Computed values

## wurtzite ZnO, point defect Er_Zn, defects of charge +1 at 1 × 10²⁰ cm⁻³, no scattering by free electrons or holes
r²SCAN + T-matrix and Boltzmann transport results
remark: this method missed its lab check on dopants that give free carriers; the defect's scattering is probably a little low; the longest shear waves are probably too slow
average rate of phonon scattering by defects at 0.5 THz: 0.80 ns⁻¹
average rate of phonon scattering by defects at 1 THz: 24 ns⁻¹

## cubic GaAs, point defect Fe_i, defect charge +1, spin moment 3 μB, concentration 1·10²⁰ cm⁻³, neglecting scattering by free electrons and holes
PBEsol (partly with r²SCAN force constants) + T-matrix and Boltzmann transport results
remark: the same calculation in r2SCAN missed its lab check on dopants that give free carriers; the defect's scattering is probably a little low; leaves out scattering by the defect's spin or reorientation; rough, as an atom is too loosely held to be harmonic; sensitive to a small gap between the defect's levels
average rate of phonon scattering by defects at 0.5 THz: 0.94 ns⁻¹
average rate of phonon scattering by defects at 1 THz: 20 ns⁻¹
average rate of phonon scattering by defects at 1.5 THz: 56 ns⁻¹
average rate of phonon scattering by defects at 2 THz: 49 ns⁻¹
average rate of phonon scattering by defects at 3 THz: 61 ns⁻¹
average rate of phonon scattering by defects at 4 THz: 24 ns⁻¹

## diamond-cubic Ge, point defect Na_i, defects of charge +1 at 1 × 10²⁰ cm⁻³, no scattering by free electrons or holes
r²SCAN + T-matrix and Boltzmann transport results
remark: this method missed its lab check on dopants that give free carriers
average rate of phonon scattering by defects at 0.5 THz: 0.0069 ns⁻¹
average rate of phonon scattering by defects at 1 THz: 0.13 ns⁻¹
average rate of phonon scattering by defects at 1.5 THz: 0.99 ns⁻¹
average rate of phonon scattering by defects at 2 THz: 14 ns⁻¹
average rate of phonon scattering by defects at 3 THz: 63 ns⁻¹
average rate of phonon scattering by defects at 4 THz: 34 ns⁻¹

## zincblende BP (F-43m), point defect Ga_B, neutral, defect concentration 1 × 10²⁰ cm⁻³
PBEsol (partly with r²SCAN force constants) + T-matrix and Boltzmann transport results
remark: the same calculation in r2SCAN missed its lab check
average rate of phonon scattering by defects at 1.5 THz: 0.19 ns⁻¹
average rate of phonon scattering by defects at 2 THz: 0.71 ns⁻¹
average rate of phonon scattering by defects at 3 THz: 7.2 ns⁻¹
average rate of phonon scattering by defects at 4 THz: 140 ns⁻¹
average rate of phonon scattering by defects at 6 THz: 79 ns⁻¹
average rate of phonon scattering by defects at 8 THz: 96 ns⁻¹

## α-Ga2O3, point defect C_O, 1×10²⁰ cm⁻³ defects in the +4 charge state, C displaced on relaxation into an interstitial–vacancy-like pair, without phonon–carrier scattering
PBEsol (partly with r²SCAN force constants) + T-matrix and Boltzmann transport results
remark: the same calculation in r2SCAN missed its lab check on dopants that give free carriers; the defect's scattering is probably a little low
average rate of phonon scattering by defects at 1.5 THz: 55 ns⁻¹
average rate of phonon scattering by defects at 2 THz: 250 ns⁻¹
average rate of phonon scattering by defects at 3 THz: 340 ns⁻¹
average rate of phonon scattering by defects at 4 THz: 230 ns⁻¹
average rate of phonon scattering by defects at 6 THz: 230 ns⁻¹
average rate of phonon scattering by defects at 8 THz: 260 ns⁻¹

## GaInZnO4 (R3m), point defect Li_i, ordered model, q = +1, n_def = 1×10²⁰ cm⁻³, without phonon-carrier scattering
r²SCAN + T-matrix and Boltzmann transport results
remark: this method missed its lab check on dopants that give free carriers; the defect's scattering is probably a little low; the real, disordered material conducts heat much less well
average rate of phonon scattering by defects at 0.5 THz: 0.014 ns⁻¹
average rate of phonon scattering by defects at 1 THz: 0.22 ns⁻¹
average rate of phonon scattering by defects at 1.5 THz: 1.3 ns⁻¹
average rate of phonon scattering by defects at 2 THz: 4.7 ns⁻¹
average rate of phonon scattering by defects at 3 THz: 50 ns⁻¹
average rate of phonon scattering by defects at 4 THz: 58 ns⁻¹

## corundum (Al2O3), point defect Ge_Al, defects of charge +1 at 1 × 10²⁰ cm⁻³, no scattering by free electrons or holes
PBEsol (partly with r²SCAN force constants) + T-matrix and Boltzmann transport results
remark: the same calculation in r2SCAN missed its lab check on dopants that give free carriers; the defect's scattering is probably a little low
average rate of phonon scattering by defects at 2 THz: 0.27 ns⁻¹
average rate of phonon scattering by defects at 3 THz: 1.8 ns⁻¹
average rate of phonon scattering by defects at 4 THz: 8.6 ns⁻¹
average rate of phonon scattering by defects at 6 THz: 120 ns⁻¹
average rate of phonon scattering by defects at 8 THz: 82 ns⁻¹
average rate of phonon scattering by defects at 12 THz: 64 ns⁻¹

## 4H-SiC (P63mc), Hf on C's site, 4H polytype, hexagonal (h) C site, neutral, Hf relaxed off the site, like an interstitial beside a vacancy, 1e20 defects/cm³
PBEsol (partly with r²SCAN force constants) + T-matrix and Boltzmann transport results
remark: the same calculation in r2SCAN missed its lab check; from a small supercell, whose images affect the defect strongly; rough, as it relaxed to another structure than r2SCAN's; that move may be an artifact of one k-point; rough, as its distortion may be an artifact of one k-point
average rate of phonon scattering by defects at 2 THz: 310 ns⁻¹
average rate of phonon scattering by defects at 3 THz: 370 ns⁻¹
average rate of phonon scattering by defects at 4 THz: 210 ns⁻¹
average rate of phonon scattering by defects at 6 THz: 180 ns⁻¹
average rate of phonon scattering by defects at 8 THz: 210 ns⁻¹
average rate of phonon scattering by defects at 12 THz: 190 ns⁻¹